Computed values

We ran rev-vdW-DF2 on adsorbed MoF on Mo(110) with preadsorbed I at 6.2 atoms/nm² (slab cell with a surface area of 1.12 nm²) and found that its shortest bond from adsorbate Mo to surface Mo is 2.39 Å and its Mo-F bond length within the adsorbate is 1.92 Å.

We ran rev-vdW-DF2 on Mo(NH3)(CO)5 adsorbed on the Mo/N-terminated (001) surface of β-Mo2N and found that its shortest bond from adsorbate Mo to surface Mo is 2.88 Å, its shortest bond from adsorbate C to surface Mo is 2.12 Å, its shortest bond from adsorbate O to surface Mo is 2.14 Å, its longest Mo-C bond length within the adsorbate is 2.31 Å, its longest C-O bond length within the adsorbate is 1.36 Å and its Mo-N bond length within the adsorbate is 2.37 Å.